Computed values

Task: estimate the r2SCAN+rVV10 result for cubic YPd₂Sn(111) [Fm3̄m, #225].
Answer: vacuum work function 4.56 eV

Q: What does r2SCAN+rVV10 give for epsilon-Au₃In(021)?
A: The vacuum work function is 4.79 eV.